Calculated properties

We ran DD-PBE0 on HSE06 geometries on the (In_Si–B_Si) defect complex in diamond cubic Si (Fd-3m) (charge -1, spin 1/2, about C3v symmetry, nucleus: Si with 4 Si at 2.35 to 2.36 Å, 6.25 Å from the atom with the most spin, mean of 3 alike) and found that its local spin population from Voronoi analysis is 0.019 electrons.